With r²SCAN+D3(BJ), we obtain for AlB3N4 (space group No. 115) a mean atomic volume of 6.9 Å3/atom.